N₃Ti₄ (space group Cmmm) / WC / density of states within about 0.2 eV of the Fermi level 0.521 states/eV per atom
CN₂O₂Y₂ (space group P3̄m1) / HSE06 / theoretical band gap 5.22 eV
Fe₂GeS₄ (space group I4̄2m) / r2SCAN / volume 20.8 Å³ per atom
VRuCoSi3 (space group R3m), +2% biaxial strain in the (0001) plane / PBEsol (remark: doubtful: two programs disagree under PBEsol) / volume 14.0 Å³ per atom
CdPd₄Sc (space group F4̄3m), on the lattice of ScCdNi4 / r2SCAN / theoretical band gap 0.00 eV
PdAg5 (space group Cmmm), +1.6% biaxial strain in the (100) plane / PET-MAD-S 1.6 (machine-learned potential) (remark: without LO-TO splitting) / highest zone-center phonon 161 cm⁻¹
SrO3 (space group Aea2) / M11 / theoretical band gap 10.22 eV
Mg2SSe (space group P-4m2), +1.2% uniaxial strain along [001] / PBEsol on HSE06 bands+SOC / electron mobility at 300 K (mean over directions) 240.8 cm²/(V s) / electron mobility at 300 K (along the stress) 248.8 cm²/(V s) / electron mobility at 300 K (across the stress, on average) 236.9 cm²/(V s) / hole mobility at 300 K (mean over directions) 14.31 cm²/(V s) / hole mobility at 300 K (along the stress) 8.306 cm²/(V s) / hole mobility at 300 K (across the stress, on average) 17.32 cm²/(V s)